Calculated properties

## orthorhombic TaNbO5 (space group Immm, orthorhombic), Va_O^{0} (site 1 of 5), 42-atom simulation cell, with respect to the elemental phases
r²SCAN results
energy of formation: 5.50 eV